{"compound": "ZnSiN2", "space_group": "R3m", "method": "DFT-PBEsol", "average electron effective mass [m0]": 0.22}
{"compound": "AlPO4", "space_group": "I-4, no. 82", "method": "MACE-MPA-0 (machine-learned potential)", "bulk elastic modulus [GPa]": 23, "observed": "AlPO4 (berlinite, P3121): bulk modulus = 29.3 GPa (single crystal, 298 K, adiabatic)"}